First-principles data

compound & space group & case & functional & atomic volume [Å³ per atom] \\
\hline
iridium platinum palladium silicide IrPt$_{2}$PdSi$_{4}$ & Pm & ε_[001] = +1.5%, uniaxial & MACE-MPA-0 (machine-learned potential) & 15.0 \\